Computed values

Mo4SSe3Te4 [P3m1], Ta_Mo defect (next to 6 Te), 1 in 16 / optB88-vdW (remark: doubtful: the moment doesn't fit the electron count, so bands are partly filled on this k-mesh) / net spin magnetic moment per cell 0.846 μ_B / maximum spin magnetic moment on a single atom 0.185 μ_B
barium strontium hafnium oxide Ba2SrHf3O9 [Cmmm], Cl_O defect (site 4 of 4), 1 in 18 / r²SCAN (remark: doubtful) / net spin magnetic moment per cell 0.184 μ_B / maximum spin magnetic moment on a single atom 0.009 μ_B
HfZrSi2O8 [P-4m2], N_O defect (site 1 of 4), 12.5% N / r²SCAN / net spin magnetic moment per cell 0.999 μ_B
ZrSnS4 [P-3m1], V substituting for Zr, 1 in 4 / DFT-LDA / net spin magnetic moment per cell 1 μ_B / maximum spin magnetic moment on a single atom 1.001 μ_B
α-cristobalite SiO2 [P41212], neutral Si vacancy, 24-atom cell / rVV10 / net spin magnetic moment per cell 3.999 μ_B / maximum spin magnetic moment on a single atom 0.759 μ_B
fergusonite YNbO4 [C2/c], N substituting for O (4-fold site), 12.5% N / GGA-PBEsol / net spin magnetic moment per cell 1 μ_B / maximum spin magnetic moment on a single atom 0.505 μ_B
Pb4S3Se [R-3m], neutral V_Se defect, 32-atom cell / GGA-PBEsol (remark: doubtful) / net spin magnetic moment per cell 0.218 μ_B / maximum spin magnetic moment on a single atom 0.015 μ_B
yttrium tantalum niobium oxide Y2TaNbO8 [C2], neutral V_Y defect (site 1 of 2), 24-atom cell / SCAN / net spin magnetic moment per cell 3 μ_B / maximum spin magnetic moment on a single atom 0.599 μ_B
scandium bismuth iron oxide ScBi2FeO6 [R3], Ti_Bi defect (site 2 of 2), 1 in 6 / GGA-PBEsol / net spin magnetic moment per cell 14 μ_B / maximum spin magnetic moment on a single atom 3.919 μ_B
InGaAl2O6 [R3], neutral Ga vacancy, 40-atom cell / GGA-PBE / net spin magnetic moment per cell 2.998 μ_B / maximum spin magnetic moment on a single atom 0.394 μ_B
indium gallium aluminum nitride InGa3Al2N6 [P3m1], neutral V_N defect (site 1 of 6), 36-atom cell / GGA-PBEsol / net spin magnetic moment per cell 0.991 μ_B / maximum spin magnetic moment on a single atom 0.151 μ_B
BaSnF4 (barium tin tetrafluoride) [P4/nmm], neutral V_F defect (next to 4 Ba), 24-atom cell / r²SCAN+D3(BJ) (remark: doubtful) / net spin magnetic moment per cell 0.332 μ_B / maximum spin magnetic moment on a single atom 0.053 μ_B
rutile GeO2 [P42/mnm], Bi substituting for Ge, 1 in 8 / r²SCAN+rVV10 (remark: doubtful) / net spin magnetic moment per cell 0.250 μ_B / maximum spin magnetic moment on a single atom 0.061 μ_B
β-Si3N4 [P63/m], neutral N vacancy (site 1 of 2), 28-atom cell / RPBE / net spin magnetic moment per cell 1 μ_B / maximum spin magnetic moment on a single atom 0.213 μ_B
ScB7N8 [Cm], neutral V_N defect (site 7 of 8), 48-atom cell / GGA-PBE (remark: doubtful) / net spin magnetic moment per cell 1 μ_B
LiMgVO4 [Cmcm], Pt substituting for Li, 1 in 4 / GGA-PBEsol / net spin magnetic moment per cell 0.996 μ_B / maximum spin magnetic moment on a single atom 0.310 μ_B
SbPO4 (antimony orthophosphate) [P2_1/m], Sn_P defect, 1 in 4 / r²SCAN+D3(BJ) / net spin magnetic moment per cell 1 μ_B / maximum spin magnetic moment on a single atom 0.241 μ_B
cadmium zinc sulfide Cd2ZnS3 [P3m1], In_Zn defect (site 1 of 2), 1 in 6 / GGA-PBE (remark: doubtful: the moment doesn't fit the electron count, so bands are partly filled on this k-mesh) / net spin magnetic moment per cell 0.774 μ_B / maximum spin magnetic moment on a single atom 0.198 μ_B
gallium aluminum oxide GaAlO3 [Cm], N_O defect (next to 3 Ga), 8.33% N / DFT-LDA / net spin magnetic moment per cell 1 μ_B / maximum spin magnetic moment on a single atom 0.703 μ_B
AlCl3 (aluminum trichloride), Se_Cl defect in a sheet, under +1% of biaxial strain in its plane, 16.7% Se / DFT-LDA / net spin magnetic moment per cell 1 μ_B / maximum spin magnetic moment on a single atom 0.372 μ_B
gallium aluminum phosphide GaAlP2 [R3m], Ge_P defect (next to 1 Al and 3 Ga), under +4.5% of biaxial strain in the (0001) plane ({111} on the underlying cubic axes), 1 in 14 / DFT-LDA (remark: doubtful) / net spin magnetic moment per cell 0.000 μ_B / maximum spin magnetic moment on a single atom 0.000 μ_B
LaGaO3 [Imma], Ti substituting for La, 1 in 6 / r²SCAN+D3(BJ) / net spin magnetic moment per cell 1 μ_B / maximum spin magnetic moment on a single atom 0.709 μ_B
titanium ruthenium telluride TiRuTe [F-43m], As_Te defect, 1 in 8 / r²SCAN (remark: doubtful) / net spin magnetic moment per cell 0.425 μ_B / maximum spin magnetic moment on a single atom 0.067 μ_B
In2Al3As5 [Cm], neutral As vacancy (site 1 of 5), 30-atom cell / LAK (remark: doubtful) / net spin magnetic moment per cell 0.333 μ_B / maximum spin magnetic moment on a single atom 0.044 μ_B